Calculated properties

compound, symmetry, method, result
La₄BiNSe₂, Cmcm, r2SCAN+rVV10, lanthanum 5d density of states at the Fermi energy per eV per lanthanum atom 0.85; lanthanum 4f density of states at the Fermi energy per eV per lanthanum atom 0.11; bismuth 6s density of states at the Fermi energy per eV per bismuth atom 0.013; bismuth 6p density of states at the Fermi energy per eV per bismuth atom 0.052; nitrogen 2p density of states at the Fermi energy per eV per nitrogen atom 0.14; selenium 4p density of states at the Fermi energy per eV per selenium atom 0.042
Y3Rh2Ge3, Cmcm, DFT (r2SCAN), yttrium 4d density of states at the Fermi energy per eV per yttrium atom 0.41; rhodium 4d density of states at the Fermi energy per eV per rhodium atom 0.48; germanium 4s density of states at the Fermi energy per eV per germanium atom 0.015; germanium 4p density of states at the Fermi energy per eV per germanium atom 0.30
YHf₂Ga₄, I4/mmm, DFT (r2SCAN), yttrium 4d density of states at the Fermi energy per eV per yttrium atom 0.68; hafnium 5d density of states at the Fermi energy per eV per hafnium atom 1.11; gallium 4s density of states at the Fermi energy per eV per gallium atom 0.014; gallium 4p density of states at the Fermi energy per eV per gallium atom 0.22
Ca3Hf2TaN6, C2/m, DFT (r2SCAN), calcium 3d density of states at the Fermi energy per eV per calcium atom 0.14; hafnium 5d density of states at the Fermi energy per eV per hafnium atom 0.19; tantalum 5d density of states at the Fermi energy per eV per tantalum atom 0.53; nitrogen 2p density of states at the Fermi energy per eV per nitrogen atom 0.055
YCo₂Ge₂, I4/mmm, DFT (r2SCAN), yttrium 4d density of states at the Fermi energy per eV per yttrium atom 0.49; cobalt 3d density of states at the Fermi energy per eV per cobalt atom 0.67; germanium 4s density of states at the Fermi energy per eV per germanium atom 0.025; germanium 4p density of states at the Fermi energy per eV per germanium atom 0.19
Mg₄PtZn₂, R3̄m, DFT (r2SCAN), platinum 5d density of states at the Fermi energy per eV per platinum atom 0.20; zinc 3d density of states at the Fermi energy per eV per zinc atom 0.003
CuZnSb₂, P3̄m1, DFT (r2SCAN), copper 3d density of states at the Fermi energy per eV per copper atom 0.17; zinc 3d density of states at the Fermi energy per eV per zinc atom 0.015; antimony 5s density of states at the Fermi energy per eV per antimony atom 0.042; antimony 5p density of states at the Fermi energy per eV per antimony atom 0.62
Pt₂Cu₃Zn₆, P1, DFT (r2SCAN), platinum 5d density of states at the Fermi energy per eV per platinum atom 0.19; copper 3d density of states at the Fermi energy per eV per copper atom 0.071; zinc 3d density of states at the Fermi energy per eV per zinc atom 0.007